Simulation summary

Crystal  Symmetry  Case  Functional  Remark  Result  measured
ordered In0.5Sc0.5N  P3m1  -  DFT-PBE  -  D_calc 5.097 g/cc; mean nearest-neighbour distance 2.132 Å; a 3.565 Å; cell length c 5.558 Å; ⟨d_NN⟩ (Sc site, 4-fold coordination) 2.124 Å  -
Sn2SO5  C2/m  -  DFT-r2SCAN  -  D_calc 4.953 g/cc; mean nearest-neighbour distance 1.761 Å; a 13.76 Å; length of lattice vector b 5.554 Å; cell length c 6.882 Å; conventional-cell β 117.0 degrees  Sn2SO5 (P-421c): density = 4.35 g/cm³ (calculated from X-ray cell)
PbCrSTe  R3m  -  DFT-PBEsol  not the ground state  D_calc 7.670 g/cc; mean nearest-neighbour distance 2.685 Å; a 3.511 Å; cell length c 25.49 Å; ⟨d_NN⟩ (Cr site, 6-fold coordination) 2.520 Å  -
A15 AlNb3  Pm-3n  biaxially strained by +0.5% in the (110) plane  DFT-r2SCAN  -  D_calc 7.310 g/cc; mean nearest-neighbour distance 2.650 Å; shortest Nb–neighbor distance in the first coordination shell 2.565 Å; maximum first-shell Nb–neighbour separation r_max 3.221 Å; relative change in the (110) interplanar spacing -1.064 %  unstrained AlNb3 (Pm-3n): density = 7.29 g/cm³
KBr  Pm-3m  -  DFT-PBEsol  -  D_calc 3.250 g/cc; mean nearest-neighbour distance 3.405 Å; a 3.932 Å; ⟨d_NN⟩ (K site, 8-fold coordination) 3.405 Å  KBr (NaCl type, Fm-3m): density = 2.75 g/cm³ (293 K, X-ray)
Cs2SnPbCl6  P4/mmm  -  DFT-PBEsol  -  D_calc 3.875 g/cc; mean nearest-neighbour distance 2.996 Å; a 5.562 Å; cell length c 11.14 Å; ⟨d_NN⟩ (Pb site, 6-fold coordination) 2.795 Å  -
PdPtSi  P6_3/mmc  -  DFT-PBE  -  D_calc 12.49 g/cc; mean nearest-neighbour distance 2.546 Å; a 4.178 Å; ⟨d_NN⟩ (Pd site, 3-fold coordination) 2.412 Å  -
Co2PtIrSi4  Pm  -  DFT-PBEsol  -  D_calc 9.949 g/cc; mean nearest-neighbour distance 2.294 Å; a 5.328 Å; length of lattice vector b 3.222 Å; cell length c 6.003 Å; conventional-cell β 90.15 degrees  -
RuWP2Cl2  P-6m2  -  rev-vdW-DF2  -  D_calc 6.606 g/cc; mean nearest-neighbour distance 2.473 Å; a 3.021 Å; cell length c 13.28 Å; ⟨d_NN⟩ (Ru site, 6-fold coordination) 2.404 Å  -
GaAl2BN4  Aem2  -  DFT-PBE  -  D_calc 4.132 g/cc; mean nearest-neighbour distance 1.735 Å; a 6.025 Å; length of lattice vector b 6.028 Å; cell length c 8.433 Å  -
TiRb3F6  I4/mmm  -  DFT-PBEsol  -  D_calc 3.478 g/cc; mean nearest-neighbour distance 2.185 Å; a 6.514 Å; cell length c 9.413 Å; ⟨d_NN⟩ (Ti site, 6-fold coordination) 1.977 Å  -
Cu  -  -  DFT-PBE  doubtful  D_calc 8.869 g/cc; mean nearest-neighbour distance 2.562 Å; ⟨d_NN⟩ (Cu site, 12-fold coordination) 2.562 Å  density = 8.92 g/cm³ (cubic, 293 K)
PtRhTa6  P4/mmm  -  DFT-r2SCAN  -  D_calc 16.71 g/cc; mean nearest-neighbour distance 2.767 Å; a 3.913 Å; cell length c 8.985 Å; ⟨d_NN⟩ (Ta site, 12-fold coordination) 2.908 Å  -
TaHfSr2O6  P4/mcc  -  DFT-PBE  -  D_calc 7.674 g/cc; mean nearest-neighbour distance 2.170 Å; a 5.752 Å; cell length c 8.249 Å; ⟨d_NN⟩ (Ta site, 6-fold coordination) 2.044 Å  -
HfZrCuAl  F-43m  -  DFT-PBEsol  -  D_calc 8.451 g/cc; mean nearest-neighbour distance 2.843 Å; a 6.567 Å; ⟨d_NN⟩ (Cu site, 8-fold coordination) 2.843 Å  -
HfGeO4  P-4m2  -  DFT-r2SCAN  -  D_calc 8.328 g/cc; mean nearest-neighbour distance 1.931 Å; a 3.414 Å; cell length c 5.391 Å; ⟨d_NN⟩ (Ge site, 4-fold coordination) 1.902 Å  -
Pb2ZrTiO6  R3m  -  DFT-PBEsol  -  D_calc 8.097 g/cc; mean nearest-neighbour distance 2.057 Å; a 5.707 Å  -
PbZnSSe  P3m1  -  rev-vdW-DF2  -  D_calc 5.616 g/cc; mean nearest-neighbour distance 2.515 Å; a 4.074 Å; cell length c 7.889 Å; ⟨d_NN⟩ (Zn site, 4-fold coordination) 2.456 Å  -
Co2CdMgO4  Pm  -  DFT-PBE  not the ground state  D_calc 5.028 g/cc; mean nearest-neighbour distance 2.004 Å; a 5.402 Å; length of lattice vector b 3.344 Å; cell length c 5.823 Å; conventional-cell β 90.15 degrees  -
GaTlOSe  Pmm2  -  DFT-PBEsol  -  D_calc 6.921 g/cc; mean nearest-neighbour distance 2.206 Å; a 3.069 Å; length of lattice vector b 3.693 Å; cell length c 7.813 Å; ⟨d_NN⟩ (Tl site, 2-fold coordination) 2.686 Å  -
SnTaS4  P-3m1  -  PBE+D3(BJ)  -  D_calc 5.789 g/cc; mean nearest-neighbour distance 2.518 Å; a 3.502 Å; cell length c 11.55 Å; ⟨d_NN⟩ (Ta site, 6-fold coordination) 2.498 Å  -
ScLiN2O7  C2  -  DFT-PBE  -  D_calc 2.823 g/cc; mean nearest-neighbour distance 1.482 Å; a 6.690 Å; length of lattice vector b 8.057 Å; cell length c 4.288 Å; conventional-cell β 102.4 degrees  -
ordered Ga0.5Al0.5N  P3m1  P3m1 site ordering, fraction of unlike pairs = 33%  DFT-PBEsol  -  D_calc 4.743 g/cc; mean nearest-neighbour distance 1.910 Å; a 3.147 Å; cell length c 15.28 Å  -
Hf3Sc2C4P  R3m  -  DFT-PBEsol  -  D_calc 8.796 g/cc; mean nearest-neighbour distance 2.309 Å; a 3.301 Å; cell length c 42.28 Å; ⟨d_NN⟩ (P site, 6-fold coordination) 2.626 Å  -